Calculated properties

## monoclinic naphthalene (P2$_{1}$/c, monoclinic), at 0.5 GPa
rVV10 results
remark: without LO-TO splitting
highest-frequency Γ mode without LO–TO splitting: 3117 1/cm

## Nb8Mn (I4/mmm)
PBEsol results
remark: without LO-TO splitting
highest-frequency Γ mode without LO–TO splitting: 229 1/cm

## monoclinic Nb$_{2}$Co$_{7}$ (C2/m, monoclinic), at 15 GPa
PBEsol results
volume per atom: 11.0 A^3/atom

## cubic UAuCu$_{4}$ (F$\bar{4}$3m, cubic), +1.6% uniaxial strain along [001]
PBEsol results
remark: not the ground state
ρ: 13.18 g cm⁻³
average nearest-neighbor distance: 2.596 Å
shortest U nearest-neighbour distance: 2.905 Å
distance from uranium to the furthest atom in its first coordination sphere: 3.044 Å
average lateral strain: -0.510 %

## tetragonal CuFeBi (P4/nmm, tetragonal), +1.6% uniaxial strain along [001]
PBEsol results
average lateral strain: -0.417 %

## hexagonal Pd$_{2}$Au$_{3}$AgIn$_{3}$ (P$\bar{6}$2m, hexagonal), at 5 GPa
r2SCAN results
volume per atom: 17.5 A^3/atom

## rhombohedral Nb$_{3}$Mo$_{3}$PbGe (R3, rhombohedral), +1% uniaxial strain along [0001]
r2SCAN+SOC results
electronic density of states near the Fermi level (within about 0.2 eV): 0.424 states/eV per atom

## tetragonal MgHg$_{2}$Pb$_{2}$Se$_{5}$ (I$\bar{4}$m2, tetragonal)
PET-OMAD-S (machine-learned potential) results
ΔH$_{f}$: -0.42 eV atom⁻¹